Crystal & Space group & Case & Method & Result \\
\hline
SnHf3O8 & C2/m & - & SevenNet-0 (machine-learned potential) & cell volume per atom 12.7 A^3/atom \\
(11-20)-oriented ferroelectric TaLiO3 surface & - & 5.2 Å film & r2SCAN+D3(BJ)-ATM & electron affinity 2.15 eV \\
W & - & - & LDA & density of states within about 0.4 eV of the Fermi energy 0.492 states/eV per atom \\
(11-20)-oriented Si2CGe surface & P63mc & 5.1 Å film & PBEsol & surface energy σ 0.77 J m-2 \\